{"formula": "beta-silicon nitride", "sg": "P6₃/m, #176", "case": "C_Si–Hf_Si center, charge +1, spin 1/2, about C1 symmetry, nucleus: N with 2 Si at 1.73 Å, with the most spin", "xc": "r²SCAN on HSE06 geometries", "C_Q(¹⁴N) [MHz]": 4.69, "net spin within the atom's Voronoi cell [electrons]": 0.729}
{"formula": "monoclinic zirconia", "case": "Fe_Zr defect, total magnetic moment 6 μB for q = +2 and 5 μB for q = +1", "xc": "r²SCAN + one-dimensional multiphonon theory with HSE06 coupling", "remark": "the spin is unsure; one charge would lose its carrier to a band; the host also self-traps holes; from an extrapolated curve; such values missed their lab check badly, and real capture can be far faster", "hole capture cross-section σ_p at 300 K via direct multiphonon emission, defect charge q = +1 before capture [cm²]": 3.9e-22}
{"formula": "zincite (zinc oxide)", "case": "S_O–V_O center, overall spin moment 0 μB when the defect charge is +2, 1 μB when it is +1, metastable arrangement when it is +1", "xc": "HSE06 + one-dimensional multiphonon theory", "remark": "one charge is never the lowest (negative U); from an extrapolated curve; near or past the s-wave limit, so it only shows fast capture; such values missed their lab check badly, and real capture can be far faster", "direct nonradiative multiphonon electron capture cross section at T = 300 K, initial charge state +2 [cm²]": 9.9e-13, "direct nonradiative multiphonon electron capture cross section at T = 150 K, initial charge state +2 [cm²]": 5.6e-13, "direct nonradiative multiphonon electron capture cross section at T = 450 K, initial charge state +2 [cm²]": 1.1e-12, "direct multiphonon electron capture coefficient at 300 K for the defect in charge state +2 [cm³/s]": 2.3e-05, "E_σ for electron capture near 300 K, initial charge state q = +2 [eV]": 0.01}
{"formula": "H-terminated Si(110) (apart from the reaction site)", "case": "band of the Si-H stretch of SiH bonded to Ge and two Si (one mode per cell) at the reacting site before the step Br* + H* → HBr(g) (at two bonded surface atoms (Ge-Br and Ge-H)), cell covering 1.3 square nanometres", "xc": "rev-vdW-DF2", "average length of the bonds undergoing the stretching vibration [Å]": 1.505}
{"formula": "bare iridium (111) substrate", "case": "band of the bend of CH bonded to two C and Ir (mixed with the skeletal bend at CH bonded to two C and Ir; the 6th highest in wavenumber of 6 such; one mode per cell) at the reacting site after the step Pt(MeCp)Me3 → Pt(MeCp)Me2* + Me*, cell covering 1.0 square nanometres", "xc": "r²SCAN+rVV10", "remark": "such values missed their lab check in r2SCAN+rVV10; other bonds also changed, which the equation doesn't show; the product may have lower forms", "wave number (harmonic) [cm⁻¹]": 610}
{"formula": "wurtzite AlN", "sg": "P63mc", "case": "B on Al's site next to S on N's site, charge 0, spin 1/2, about Cs symmetry, nucleus: B with 3 N at 1.60 to 1.61 Å, part of the defect and with the most spin", "xc": "DFT-HSE06", "remark": "this charge is never the stable one; in a test radical the isotropic part was over 25% off the all-electron value", "¹¹B isotropic HFCC [MHz]": 89.5, "A_dip(¹¹B) (A∥ = A_iso + 2A_dip) [MHz]": 33.3}
{"formula": "AuAl2", "sg": "Fm-3m", "case": "free-standing 3.12 nm thick (111) film, 27 atomic layers, both faces Al-terminated and cut 0.87 Å above the next Au layer, 300 K, current along [10-1], by projection on atomic spheres", "xc": "DFT-r2SCAN", "proportion of conductance from surface states in the ballistic limit (weight within 5 Å of the surface exceeding 75%) [%]": 2}
{"formula": "interstitial O near the interface of monoclinic HfO2(001) on amorphous SiO2", "case": "5.1 Å into the monoclinic HfO2 from interface 2, bonded to 3 Hf + 1 O at charge +2, bonded to 3 Hf at charge -2", "xc": "DFT-HSE06", "remark": "one site in one model; a metastable level; the defect moves or rebonds away from this site; this method missed its lab check; includes rebonding", "mass-weighted atomic displacement on charge capture or emission, ΔQ (0/-1) [amu^½ Å]": 6.2}
{"formula": "amorphous Ga₂O₃ (a-Ga₂O₃)", "case": "O atom (neighbours Ga at 1.86 Å (which has 4 O), Ga at 1.90 Å (5 O), Ga at 2.02 Å (6 O)), pristine, quenched model 8, 1 eV broadening, energies calibrated against the measured ZnO peak", "xc": "r²SCAN with half a core hole", "remark": "such values missed their lab check; a learned potential made the glass", "O K-edge onset energy (σ = 0.25 Mb) [eV]": 532.97, "centroid energy of the O K-edge absorption spectrum between 528 and 548 eV [eV]": 539.13, "position of the 1st of 3 absorption peaks at the O K edge [eV]": 536.3, "energy of the 2nd of 3 peaks in the O K-edge XANES [eV]": 538.3, "O K-edge absorption peak energy (3rd of 3 peaks) [eV]": 545.0}
{"formula": "ferroelectric Pca2_1 HfO₂(001) film sandwiched between Ti-terminated TiN(111) electrodes under short-circuit conditions", "case": "8 cation planes thick, rock-salt TiN strained to fit the film, abrupt single-domain model, polarization counted from cubic fluorite, with 1 O added for each outermost cation at its top interface, polarized toward the top interface", "xc": "RPBE on r²SCAN+rVV10 geometries", "remark": "not checked against measurements", "out-of-plane internal field E_int in the film (positive if parallel to the polarization) [MV/cm]": -1.2}
{"formula": "Nb at the coincidence interface of Mo(110) with Ti(0001)", "case": "one solute atom per 1.05 nm², matched at 15:14 surface cells, rotated by 0.4°, Ti strained by 1.4% and -0.6%", "xc": "RPBE", "remark": "the same calculation in r2SCAN missed its lab check; an idealized interface, with no sites tried inside the Ti; the partner has distorted; may depend strongly on the coverage; the host has moments that may be an artifact", "Δ(2γ_int) per solute atom in the Rice-Wang model, solute on the Ti fracture surface (negative = embrittling) [eV]": 1.60}
{"formula": "SiHI₂* → SiHI* + I* on Ru/Si-terminated CsCl-type RuSi(110) with 14.4 Si/nm² preadsorbed", "case": "0.97 nm² of surface per periodic cell", "xc": "r²SCAN+rVV10//rev-vdW-DF2", "remark": "the same calculation in rev-vdW-DF2 missed its lab check on clean surfaces' barriers; the surface itself rearranges", "E_a,rev (from separately adsorbed products) [eV]": 0.58}
{"formula": "(1̄11)-oriented monoclinic HfO₂ after surface hydroxylation (2.3 × 10¹⁴ terminal and 2.3 × 10¹⁴ bridging OH groups/cm²)", "case": "N atom (in C16H41HfN4; bonded to 2 C and Hf; one of 3 alike) of reacted Hf(NEt2)4 (turned into C16H41HfN4 (with H from the slab, on O)), coverage = 0.57/nm2", "xc": "r²SCAN ΔSCF on r²SCAN+rVV10 geometries", "remark": "not checked against measurements; other products may be lower", "N 1s binding-energy shift relative to gas-phase Hf(NEt2)4 (N bonded to 2 C and Hf) [eV]": -0.57, "initial-state part of the N 1s shift (relative to N bonded to 2 C and Hf in gaseous Hf(NEt2)4) [eV]": 0.30, "final-state (screening) part of the N 1s shift (relative to N bonded to 2 C and Hf in gaseous Hf(NEt2)4) [eV]": -0.87}
{"formula": "Mn-doped 2H-MoSe₂ (P63/mmc) with 4.17% of Mo sites substituted (6.7×10²⁰ cm⁻³)", "case": "bulk layered crystal, periodic array of neutral dopants, at the undoped r2SCAN+rVV10 lattice, a competing form, site symmetry -6m2", "xc": "r²SCAN+rVV10", "remark": "not checked against measurements", "ΔE relative to the preferred form with site symmetry mm2 [eV]": 0.07, "mean nearest-neighbour distance of manganese [Å]": 2.452, "off-centre displacement of manganese [Å]": 0.00, "supercell magnetic moment per dopant atom [μ_B]": 1}
{"formula": "cubic ScAl", "sg": "Pm3̄m, #221", "case": "vacancy-mediated Ru diffusion, replacing aluminum, with an aluminum-site vacancy as its partner", "xc": "PBEsol on r²SCAN geometries", "remark": "the same calculation in r2SCAN missed its lab check; the whole cell distorts, so it may depend on the cell's size; an upper bound", "activation energy for diffusion with a frozen-in vacancy concentration [eV]": 2.61}
{"formula": "alpha-alumina", "case": "Si_Al–Si_Al center, charge -1, spin 1/2, about C3 symmetry, nucleus: Al with 6 O at 1.84 to 2.03 Å, 3.16 Å from the atom with the most spin, mean of 3 alike", "xc": "PBEsol on HSE06 geometries", "remark": "this charge is never the stable one; the isotropic part lacks core polarization", "isotropic hyperfine parameter a for ²⁷Al [MHz]": 11.1, "axial part b of the aluminum-27 hyperfine interaction (A∥ = A_iso + 2b) [MHz]": 0.79}
{"formula": "gaseous Hf(NH2)(NMe2)3", "case": "name: amidotris(dimethylamido)hafnium", "xc": "binary-encounter-Bethe (BEB) theory on G0W0 levels//ωB97X-D3(BJ)", "remark": "not checked against measurements", "rate coefficient for ionization by electron impact (Maxwell–Boltzmann distribution, k_BT_e = 2 eV) [m³/s]": 1.6e-15, "rate coefficient for ionization by electron impact (Maxwell–Boltzmann distribution, k_BT_e = 3 eV) [m³/s]": 9.9e-15, "rate coefficient for ionization by electron impact (Maxwell–Boltzmann distribution, k_BT_e = 5 eV) [m³/s]": 5.4e-14, "rate coefficient for ionization by electron impact (Maxwell–Boltzmann distribution, k_BT_e = 10 eV) [m³/s]": 2.6e-13}
{"formula": "the aqueous oxidation of the Si-Si bond of SiH(SiH3)(OH)-SiH3 (a cluster model of silicon) by H2O2 with HF", "case": "3 further explicit waters, etchant at 1 mol/L, its parts already together, one-step oxidation", "xc": "ωB97M-V/C-PCM//B3LYP-D4", "remark": "this method missed its lab check", "maximum Gibbs energy rise from the reactants or any minimum to a later transition state at 25 °C [kJ mol⁻¹]": 101.7, "log10 k (Eyring, per bond, k in s⁻¹, 25 °C, 1 M preassociated etchant)": -5.0}
{"formula": "a-InGaZnO₄ model prepared by cooling at 3 K/ps", "case": "Zn atom (bonded to 4 O; 2.63 Å from the defect) at interstitial H (charge -1; as a hydroxyl; nearest metals Ga at 2.4 Å, Ga at 2.4 Å, Zn at 2.6 Å, Ga at 3.2 Å and Ga at 3.3 Å)", "xc": "HSE06 on r²SCAN geometries", "remark": "such values missed their lab check; a learned potential made the glass; it may ionize in a larger cell; metals trap two of the electrons, and in HSE06 such forms are almost never as stable as charge +1", "⁶⁷Zn NMR quadrupolar coupling parameter C_Q [MHz]": -17.9}
{"formula": "atomic H adsorbed on Mo(321) precovered with 1.2 C6H6 per nm²", "case": "1.67 nm² cell", "xc": "RPBE//rev-vdW-DF2", "remark": "the same calculation in rev-vdW-DF2 missed its lab check on clean surfaces; the clean surface's cell may differ in width", "change in adsorption energy relative to the clean surface (positive = weaker binding) [eV]": -0.02}
{"formula": "hydroxylated α-cristobalite SiO₂(101) (4.9 OH/nm², single silanols)", "case": "etch step (*O)3SiF + HCl(g) + H2O(g) → (*O)2SiClF + *OH + H2O(g) (HCl breaking the Si-O back bond, with H2O as the proton's relay), computational cell spanning 1.63 nm² in the surface plane", "xc": "transition-state theory on HSE06-D3(BJ)//r²SCAN+rVV10", "remark": "r2SCAN+rVV10 missed its lab check on barriers; a higher saddle may lie on the way; a proton is already shared or passed in the adsorbed state; the products lie above the transition state; this method's largest rise lies between other states", "log₁₀ of the surface reaction rate constant k (s⁻¹) from the adsorbed state at 25 °C": -18.5, "log₁₀ of the surface reaction rate constant k (s⁻¹) from the adsorbed state at 250 °C": -4.6}
{"formula": "substitutional Nb on the Si site 2.3 Å below the Mo/Si-terminated (110) surface of tetragonal MoSi₂", "xc": "rev-vdW-DF2", "remark": "this method missed its lab check on pure metals", "reaction energy ΔE for host + Nb(s) → Nb-substituted host + Si(s) [eV]": 1.73, "impurity segregation energy, E(this site) − E(same site type 4.5 Å deep) [eV]": -0.50}
{"formula": "monolayer PtS2 on a polar monolayer of α-In2Se3-type Ga2Te3", "case": "2×2 on √3×√3 cells, rotated by 30°, the polar layer strained to fit, the polar layer's dipole away from PtS2, which lies on its sixfold side", "xc": "HSE06 on r²SCAN+rVV10 geometries", "remark": "not checked against measurements", "CBM of PtS₂ relative to the CBM of the polar layer [eV]": 0.582, "conduction band minimum of PtS₂ relative to the vacuum level below the polar layer [eV]": -3.345}
{"formula": "bare cubic TaN(100), distorted", "case": "Cl atom (bonded to Mo, and to Ta of the surface; Cl-Mo 2.56 Å, Cl-surface Ta 2.46 Å; one of 2 alike) of intact adsorbed MoOCl4, coverage 0.65 per nm²", "xc": "r²SCAN+rVV10", "remark": "the thin slab distorts; the surface is metastable, as it has a lower form; partly dissociated, with a bond stretched by over 18%; at best metastable, as a reacted form is lower", "z − z(top heavy atom of the adsorbate-free surface) [Å]": 1.8}